{"formula": "CrB-type SrGe", "sg": "Cmcm, No. 63", "case": "Sr 3d, reference: strontium, in space group 225", "xc": "r²SCAN", "binding energy from the Fermi level [eV]": 133.45, "binding energy shift [eV]": -0.75, "initial state part of the shift [eV]": -0.84, "screening part of the shift [eV]": 0.09}
{"formula": "brannerite-type CdV2O6", "xc": "r²SCAN", "isochoric specific heat at 298 K [J/(g K)]": 0.533}